First-principles data

- Ni6 cluster adsorbed on monolayer MoTe2, lowest form found, unreacted with the surface: r2SCAN+rVV10 (remark: this method missed its lab check; an atom lies within the surface; rests on an intact structure that is metastable against reacting with the surface) energy per atom relative to the bulk metal 1.53 eV, binding energy per atom against free atoms (positive if bound) 3.32 eV, energy to split into adsorbed clusters of 4 and 2 atoms -2.18 eV, energy to split into adsorbed clusters of 3 and 3 atoms -2.54 eV